Simulation summary

At the r2SCAN meta-GGA level, one added water molecule (whole or as two hydroxyls) in amorphous Ga-Zn oxide (Ga:Zn = 1:2) (at a site beside a void where it rests at charge 0 as two hydroxyls, with O bonded to Ga at 1.92 Å, Zn at 2.00 Å, Zn at 2.19 Å, and O bonded to Ga at 1.86 Å, Zn at 1.95 Å) (remark: a learned potential made the glass; not checked against measurements, and a related check on crystals missed; one site in one model) shows an energy difference ΔE (two hydroxyls minus intact molecule) of -0.22 eV.